Within r2SCAN meta-GGA, the (110) surface of Hf3Ru2Ir (P4/mmm) (9.2 Å film) is found to have a ⟨dNN⟩ of 2.712 angstrom, a z_max − z_min of the slab's atomic positions of 6.992 angstrom and a closest atom–atom distance of 2.612 angstrom. W4BaO12 (Im-3m) was studied in optB88-vdW, where its electronic density of states near the Fermi level (within about 0.4 eV) equals 0.168 states/eV per atom. Within SevenNet-0 (machine-learned potential), substitutional indium on the tin site (site 1 of 3) in Sn7Ir5 (I4mm) (1 out of 21) is found to have a substitution energy of 0.23 eV. Within HSE06 hybrid DFT, a (100) film of BaZn2InSn (about 9 Å thick (on the ordered crystal's own axes), with Ga for the outermost In) is found to have a computed band gap of 0.00 eV.